First-principles data

Task: estimate the r2SCAN+rVV10 result for a neutral In vacancy in InAlSb2 (I-42d) (In-rich).
Answer: ΔEf 3.02 eV

Task: estimate the r2SCAN result for V_Si⁰ in H-type La2Si2O7 (P-1, No. 2) (2i site at (0.23, 0.4, 0.61), Si-rich conditions).
Answer: ΔEf 11.59 eV